First-principles data

1. GdOH (R$\bar{3}$m, no. 166), (0001) plane strained biaxially by +3%: mTASK highest spin moment of any atom 6.778 Bohr magnetons
2. Ta$_{7}$Co$_{6}$ (R$\bar{3}$m, no. 166), (0001) plane strained biaxially by +1%: MVS calculated E$_{g}$ 0.00 eV
3. Fe$_{5}$Pt$_{4}$Co (P4/mmm, no. 123): HSEsol D(E) averaged from about 0.2 eV below to about 0.2 eV above E$_{F}$ 0.379 states/eV per atom, electron spin polarization in an energy window around E$_{F}$ -49.72 %, highest spin moment of any atom 3.503 Bohr magnetons
4. V2OH2F2 (C2/c), +1.2% shear strain between [010] and [001]: HSE magnetization M 0.57 Bohr magnetons per atom
5. ordered SnCdS$_{1.5}$Se$_{0.5}$ (Pmm2, no. 25): HSE V/N 30.5 A^3/atom
6. CoAu4Ni2Cu (P4mm): PET-OMat-S (machine-learned potential) G$_{Hill}$ 40.51 GPa, Young's modulus (Voigt–Reuss–Hill average) 111.7 GPa, elastic constant C$_{11}$ 185.8 GPa, elastic constant C$_{12}$ 131.2 GPa, elastic constant C$_{13}$ 144.3 GPa, elastic constant C$_{33}$ 166.9 GPa
7. C$_{4}$Br$_{6}$ (C2/m, no. 12): r2SCAN+D3(BJ) V/N 31.3 A^3/atom
8. CuInSn$_{2}$O$_{6}$ (R3, no. 146), [0001] axis strained by -4.5%, remaining dimensions unchanged: HSE (remark: doubtful) calculated E$_{g}$ 0.53 eV